Calculated properties

tetragonal HfV2Ga4 [I4/mmm] by DFT (r2SCAN) => total magnetic moment per atom 0.00 μB/atom
IrGe4 [P3121] by r2SCAN+rVV10 => total magnetic moment per atom 0.00 μB/atom
orthorhombic Sc4IrAl3 [Pmmm] by DFT (r2SCAN) => total magnetic moment per atom 0.00 μB/atom
antipovite (Cu5O2(PO4)2) by DFT (r2SCAN) => total magnetic moment per atom 0.00 μB/atom